DFT results

a free-standing (101) film of 8 cation layers cut from polar orthorhombic (Pca21) HfO2, polar axis c, with 2 H2O taken up on each face and 1 × (H⁺ taken off on the positive face and H⁺ added on the negative face) per 36 Å² cell; LDA on r²SCAN+rVV10 geometries (remark: not checked against measurements; the bare film is only metastable); ΔE per cell for H2O uptake by the bare film (ΔE < 0 is favorable): -9.487 eV
freestanding (100)-oriented tetragonal Hf0.5Zr0.5O2 (P42/nmc) thin film with a thickness of 8 cation layers, 1 H2O adsorbed on each side of the slab per 37 Å² cell, Hf and Zr on alternating planes, indexed to a 3.6 × 3.6 × 5.2 Å bulk cell; r²SCAN+rVV10 (remark: this method missed its lab check; the bare film is only metastable; it may have no barrier to the lower form; only metastable); ΔE_ads per H2O vs. the bare slab (exothermic if negative): -2.311 eV
unsupported 6-cation-layer (001) slab cleaved from ferroelectric o-ZrO2 (Pca21), polar axis along c, under -1.5% biaxial strain, 1 OH⁻ adsorbed on the positive surface and 1 H⁺ on the negative surface per 26 Å² cell; LDA on r²SCAN+rVV10 geometries (remark: not checked against measurements; rough, as the bare film leaves this phase); ΔE per surface charge pair added by H2O uptake, vs. the bare slab (negative if favorable): -1.344 eV